Simulation summary

monoclinic Tl2ThTe3 (C2/m)
functional: r²SCAN+rVV10
electrons per atom (filled shells, Tl 6s): 1.9
band centre from the valence band top (filled shells, Tl 6s): -4.70 eV
electrons per atom (filled shells, Tl 6p): 1.1
electrons per atom (filled shells, Th 6d): 2.4
electrons per atom (filled shells, Th 5f): 0.6
band centre from the valence band top (filled shells, Th 5f): -1.32 eV

orthorhombic CaCuScTe3 (Cmcm)
functional: r²SCAN+rVV10
electrons per atom (filled shells, Cu 3d): 9.8
band centre from the valence band top (filled shells, Cu 3d): -2.69 eV
electrons per atom (filled shells, Sc 3d): 1.7
band centre from the valence band top (filled shells, Sc 3d): -2.76 eV
electrons per atom (filled shells, Te 5s): 1.8
band centre from the valence band top (filled shells, Te 5s): -11.49 eV

monoclinic Cu3PdCl8 (C2/m)
functional: r²SCAN+U+rVV10
energy above hull: 15 meV/atom
density: 3.67 g/cm³

monoclinic Na2CeAcTe4 (P2/m)
functional: r²SCAN+rVV10
mean Bader basin volume (Na): 10.5 Å³
mean Bader basin volume (Ce): 23.1 Å³
mean Bader basin volume (Ac): 27.0 Å³
mean Bader basin volume (Te): 52.1 Å³

orthorhombic TaVB2 (Amm2)
functional: r²SCAN
states at the Fermi level per eV per atom of its element (Ta 5d): 0.28
states at the Fermi level per eV per atom of its element (V 3d): 0.62
states at the Fermi level per eV per atom of its element (B 2p): 0.038

monoclinic C10H19Cl2N5O2 (P2_1)
functional: r²SCAN+rVV10
hole mass (along a): 8.6 m_e
hole mass (along b): 25 m_e

orthorhombic Mg5ZnAl2 (Cmcm)
functional: r²SCAN
interband ε2 (3 eV): 4.1
interband ε2 (5 eV): 0.98

Na3ZrF8 (Cmcm)
functional: r²SCAN
formation energy: -3.18 eV/atom

hexagonal Ba2Sr3Al5Sn (P-6m2)
functional: r²SCAN
resistivity times mean free path along worst axis: 98.6 ×10⁻¹⁶ Ω m²

CrNi3Pd (P-1)
functional: r²SCAN
nearest neighbours (Ni–Ni): 2.47 Å
nearest neighbours (Cr–Ni): 2.49 Å
nearest neighbours (Ni–Pd): 2.56 Å

monoclinic Ca4GeBr4 (C2/m)
functional: r²SCAN+rVV10
electron mass (along b): 0.33 m_e
electron mass (at 18° from a): 0.54 m_e
electron mass (at 18° from the normal to the ab plane): 0.99 m_e

orthorhombic La4Ni2C5 (Pmm2)
functional: r²SCAN
plasma frequency: 2.11 eV
rms Fermi velocity: 2.56 ×10⁵ m/s
resistivity times mean free path: 29.9 ×10⁻¹⁶ Ω m²
lowest plasma frequency: 1.67 eV
highest plasma frequency: 2.60 eV
resistivity times mean free path along best axis: 19.7 ×10⁻¹⁶ Ω m²